Computed values

| crystal | space group | theory | enthalpy of formation [eV/atom] |
|---|---|---|---|
| Yb2Si5N8 | Cc, monoclinic | r2SCAN meta-GGA | -1.38 |
| K7NdIrTa7O24 | P1, triclinic | r2SCANh | -2.85 |
| chromium oxide trifluoride | P41, tetragonal | r2SCAN+U+rVV10 | -2.27 |
| YCu16Zn7AlSi7Te32 | Cm | HSEsol | -0.33 |
| Ra2ZrTaO6 | Fm-3m, cubic | r2SCAN meta-GGA | -3.28 |
| CsGaTe2 | C2/c, monoclinic | r2SCAN meta-GGA | -0.88 |
| AgMg6GaSe8 | Cm, monoclinic | HSE06 hybrid DFT | -1.18 |
| Cu3Ga | P63/mmc | r2SCAN meta-GGA | -0.11 |